DFT results

r²SCAN+rVV10 run on TiRu(110) on cubic ZnS(110) finished: smallest cross-interface atomic separation = 2.43 Å, interface dipole = 0.373 eV
r²SCAN+rVV10 run on P63/mmc AuSn(10-10) on Ibam SiSe2(010), fit 4 finished: smallest cross-interface atomic separation = 3.45 Å, interface dipole = 0.0591 eV
r²SCAN+rVV10 run on Pnnm CaCl2(010) on Fd-3m Si(111), fit 2 finished: smallest cross-interface atomic separation = 2.18 Å
r²SCAN+rVV10 run on CoAl(111) on rhombohedral Al₂O₃(0001) finished: smallest cross-interface atomic separation = 1.80 Å, interface dipole = 1.57 eV